transition state for gas-phase oxidative addition of CH3OH to MoI4 to give MoH(CH3O)I4, reaction path with 2S+1 = 1 | ωB97X-D3(BJ) (remark: spin-contaminated) | imaginary-mode wavenumber (magnitude): 838 1/cm | Hirshfeld group charge Q of the atoms originating from the first reactant: 0.07 e | magnitude of the fragment spin population of reactant 1: 0.33
α-quartz GeO2 (P3121), F on O's site next to Y on Ge's site, in its lowest form at each charge | r²SCAN (remark: not checked against measurements) | relaxation volume for q = +1, EF at the VBM: 8.8 Å3 | ΔV_rel (q = +1, EF = EC): 15.5 Å3